Computed values

| Crystal | Space group | Case | Theory | Remark | Result |
|---|---|---|---|---|---|
| Fe1 V2 | P-3m1 | at 7.5 GPa | r2SCAN-L | - | density of states within about 0.2 eV of the Fermi energy 0.511 states/eV per atom |
| As1 Cl1 Sr2 | R-3m | (0001)-plane biaxial strain: +2% | r2SCANh | - | calculated bandgap 2.2 eV |
| As1 B3 P1 Sb1 | Imm2 | - | PET-MAD-S 1.6 (machine-learned potential) | - | E_f 0.0 eV/atom |
| Al2 Ga1 P2 Sb1 | Imm2 | - | r2SCAN meta-GGA | - | B_0 76 GPa |
| Au2 Ge1 Se3 | Imm2 | - | r2SCAN meta-GGA | - | density of states within about 0.2 eV of the Fermi energy 0.259 states/eV per atom |
| neon (Ne) | Pm-3n | - | r2SCAN+D3(BJ) | doubtful: two programs disagree under rVV10; without LO-TO splitting | ω_max(Γ) 148 cm^-1 |
| C2 Nb1 Ti1 | P4/mmm | - | HSE06 hybrid DFT | - | volume per atom 11 Å³/atom |
| rucklidgeite (PbBi2Te4) | R-3m | - | sX-LDA | - | calculated minimum direct band gap 0.781 eV |
| La3 Lu1 O6 | P3m1 | uniaxial strain ∥ [0001]: +3.6% | r2SCAN meta-GGA | - | E_strain 6.275 meV per atom; applied uniaxial stress (σ > 0 for tension) 3.654 GPa |
| Ge1 V7 | Pm-3 | - | MACE-MPA-0 (machine-learned potential) | without LO-TO splitting | ω_max(Γ) 174 cm^-1 |
| Mg2Sn2P3As | C2 | - | GGA-PBEsol | - | S-wave velocity of the polycrystalline material 2.582 km/s; θ_D from the mean sound velocity 292.3 K |
| Al1 Ba2 O6 Ru1 | Fm-3m | +3% shear, axes [110] and [001] | HSE12 | not the ground state | calculated bandgap 2.5 eV |
| Co1 Nb1 Si2 | P4/nmm | - | PET-OMat-S (machine-learned potential) | - | E_f -0.5 eV/atom |
| Cr1 Mo2 Pt8 W1 | I4/mmm | - | BLYP | - | density of states within about 0.4 eV of the Fermi energy 0.774 states/eV per atom; DOS spin polarization near E_F 4.38 %; maximum spin magnetic moment on a single atom 1.400 μB |
| Ag1 In3 La2 | P3m1 | at 1.5 GPa | GGA-PBEsol | - | density of states within about 0.2 eV of the Fermi energy 0.311 states/eV per atom |
| BaSr2CaSe4 | Cmmm | +1.5% biaxial strain in the (010) plane, other dimensions held | GGA-PBEsol | - | E_strain 4.743 meV per atom; average in-plane normal stress (+ tensile, − compressive) 1.624 GPa |